Calculated properties

The substitutional-interstitial Mn-O pair (Mn on the Cu site) in copper (Fm-3m) (108-site supercell, 3.05 Å apart, sharing 3 host neighbours, O beside 6 Cu) was studied in r²SCAN, where its relaxation volume difference ΔΩ_rel (pair minus sum of isolated defects) equals 0.0 Å³, its maximum host-atom displacement equals 0.22 angstrom, its net Bader charge of manganese equals 0.73 e, its nearest Mn–Cu separation equals 2.55 angstrom, its displacement of Mn from the ideal lattice site equals 0.03 angstrom and its net Bader charge of oxygen equals -1.14 e.

Within TASK, interstitial O near the interface of SiO2 on 4H-SiC(1-100) (0.1 Å into the amorphous SiO2 from interface 2, bonded to 1 C + 2 Si at charge +2, bonded to 2 Si at charge -2) (remark: one site in one model; the same calculation in HSE06 missed its lab check) is found to have an E(+1/0) − EV in terms of the 4H-SiC valence band edge of 0.83 eV.

A Hf atom (bonded to 6 C and 2 Cl, and to 2 O of the surface) of intact adsorbed HfCp2Cl2 on hydroxylated monoclinic ZrO2 (-111) facet with 4.5 μ-OH groups per nm² (coverage 0.75 per nm²) was studied in r2SCAN ΔSCF on r2SCAN+rVV10 geometries (remark: not checked against measurements; partly dissociated, with a bond stretched by over 18%; at best metastable, as a reacted form is lower; a bond of the surface opens; less sure for a transition metal in a compound), where its core-level Hf 4f7/2 binding-energy shift (relative to Hf bonded to 2 Cl and 10 C in gaseous HfCp2Cl2) equals -0.97 eV, its initial-state part of the Hf 4f7/2 shift (relative to Hf bonded to 2 Cl and 10 C in gaseous HfCp2Cl2) equals 0.09 eV and its final-state (screening) part of the Hf 4f7/2 shift (relative to Hf bonded to 2 Cl and 10 C in gaseous HfCp2Cl2) equals -1.06 eV.

Within r2SCAN on HSE06 geometries, a pair made of a Ga monovacancy and Sc at the Ga position (V_Ga–Sc_Ga) in wurtzite gallium mononitride (charge -1, spin 1, about Cs symmetry, nucleus: Ga with 4 N at 1.85 to 1.98 Å, 3.31 Å from the atom with the most spin, mean of 2 alike) is found to have a CQ(⁶⁹Ga) of -23.8 MHz and a N↑ − N↓ in the atom's Voronoi cell of -0.001 electrons.

Within r²SCAN, vanadium at the Ti position in tetragonal strontium titanium trioxide (charge +1, atom: Ti with 6 O at 1.85 to 2.15 Å, 3.9 Å from the defect) is found to have a ground-state Bader charge of Ti of 2.28 e and a change in Ti Bader charge relative to the perfect crystal of -0.01 e.

Within harmonic transition-state theory on optB88-vdW//rev-vdW-DF2, the surface reaction H2O(ads) → OH(ads) + H(ads) on Cp-covered Mo(321) (2.4 Cp nm⁻²) (1.67 nm² cell) (remark: the same calculation in rev-vdW-DF2 missed its lab check on clean surfaces' barriers; the layer rearranges into a lower form than its reference; the layer has a lower arrangement that the search missed) is found to have a log10 of the reverse rate constant in s⁻¹ at 300 °C, per site at unit coverages of -4.4.

Within r2SCAN+rVV10, the ligand transfer F* + Al(C2H5)3 → C2H5* + AlF(C2H5)2, which hands C2H5 to a top Si atom (originally bonded to 3 O and 1 F) on (101) surface of α-cristobalite SiO2 with 4.9 F/nm² (1.63 nm² cell) is found to have a bond distance of the new C–Si bond in the final state of 1.83 angstrom.

Within r²SCAN, an O atom (bonded to 2 Ga; 3.50 Å from the defect) at an O vacancy (charge 0; the missing O was bonded to 2 Ga and 1 Zn; nearest metals Ga at 1.2 Å, Ga at 1.5 Å, Zn at 2.7 Å, Ga at 3.5 Å and Zn at 3.6 Å) in amorphous gallium-zinc oxide (2:1 Ga:Zn) (remark: not checked against measurements; a learned potential made the glass; includes a lasting rearrangement of the glass; with the core hole its sign may differ) is found to have an initial-state chemical shift of the O 1s binding energy from its mean in the defect-free film of -0.76 eV and an O 1s BE shift (initial state only, same atom, defective minus pristine) of 0.01 eV.

Within ωB97M-V on a saddle from the learned potential OrbMol-v2, the gas-phase silylation TaH3Cp2 + SiH4 → TaH2(SiH3)Cp2 + H2 (remark: not checked against measurements; DFT didn't confirm this saddle) is found to have an Eel(TS) − ΣE_el(isolated reactants) for the singlet path of 144.0 kJ mol⁻¹.

Within RPBE on r2SCAN geometries, an Pt atom occupying an W site in amorphous W2N (mean over sites) (remark: not checked against measurements; a learned potential made the glass; some hops differ from the host atom's; sites were chosen for an easy hop of the host's atom) is found to have an Eb(solute–V_W), neighbouring pair, positive for attraction of 0.08 eV.

Within PW6B95-D3(BJ)//ωB97X-D3(BJ), the protonolysis channel of the gas-phase GaF3 + CH3C(O)OH reaction leading to Ga(CH3C(O)O)F2 + HF (remark: the same calculation in ωB97M-V missed its lab check on activation energies; the saddle lies below the separated products) is found to have a Δ‡H at 298 K (singlet PES, referenced to separated reactants) of -68.0 kJ mol⁻¹.

Within CCSD(T) with measured sublimation enthalpies and rev-vdW-DF2's formation energy of the solid, the reaction 3 RhCl(PF3)2(g) + 11/4 Si2H6(g) → Rh3Si4(s) + 6 PF3(g) + 3/2 SiCl2(g) + 33/4 H2(g) is found to have a 298 K reaction enthalpy of -7.41 eV.